AlMo3 [Pm-3n], one He atom captured by the Al monovacancy, He at a site neighboring 12 Mo | r²SCAN | nearest He–Mo separation 2.75 Å | He–vacancy distance (vacancy on the nearest ideal Al site) 0.00 Å
trimolybdenum silicide [Pm-3n], one He atom captured by the Si monovacancy, He adjacent to 2 Mo and 4 Si, one Mo_Si antisite formed by Mo vacating its own site | r²SCAN | nearest He–Mo separation 2.26 Å | nearest He–Si separation 2.70 Å | He–vacancy distance (vacancy on the nearest ideal Mo site) 0.03 Å